Simulation summary

Q: What does LDA give for Li and Ta co-doped wurtzite GaN (16.7% and 16.7% of cation sites, respectively) (stress-free, one quasi-random Ga32Li8Ta8N48 cell, single domain) (remark: not checked against measurements; the gap is narrow, which makes responses unsure)?
A: The stiffness coefficient C11 is 247 GPa, the stiffness coefficient C12 is 115 GPa, the stiffness coefficient C13 is 86 GPa, the stiffness coefficient C33 is 174 GPa and the stiffness coefficient C44 is 70 GPa.

Task: estimate the HSE06 result for As on In's site near the interface of HfO2 on In-terminated InAs(001) (6.7 Å into the InAs from interface 2, the lower cation-terminated (001) face of InAs against HfO2, at a site bonded to 4 As) (remark: one site in one model).
Answer: spin-only total magnetic moment of the supercell, charge state 0 0.00 Bohr magnetons, distance from the As atom to its nearest bonded neighbour, As, charge state 0 2.583 Å and q$_{IAO}$(As), charge state 0 0.22 e

Q: What does RPBE on rescaled r2SCAN geometries give for a freestanding 0.64-nm-thick (010)-oriented thin film of Al1 Cu3 (space group Pmmn) (with the a axis shorter than b, 5 atomic layers, both faces Al/Cu-terminated) (remark: not checked against measurements)?
A: The formation energy per atom relative to the bulk compound at 0 K (chemical potential of excess atoms taken from aluminum metal) is 0.290 eV per atom and the 0 K surface excess energy per nominal area with a metallic Al reservoir for off-stoichiometric atoms is 1.18 J/m^2.

Task: estimate the PBE0-D3(BJ) on r2SCAN+rVV10 geometries result for the reaction Sn-O + NH3 → Sn-NH2 + H-O of one molecule with one Sn-O bond in SnO$_{2}$ (amorphous) (at one 2.12 Å bond picked as typical, with the attacked Sn bonded to 6 O, and the leaving O to 4 Sn at angles of 95°, 100° and 117° to the bond) (remark: a learned potential made the glass).
Answer: calculated E$_{g}$ (Γ point, unreacted cell without the molecule) 2.87 eV, calculated band gap E$_{g}$ of the simulation cell (Γ point, pre-reactive complex) 2.88 eV, calculated Γ-point band gap of the cell at the transition state 2.96 eV and calculated Γ-point electronic gap of the cell in the reaction's final state 2.85 eV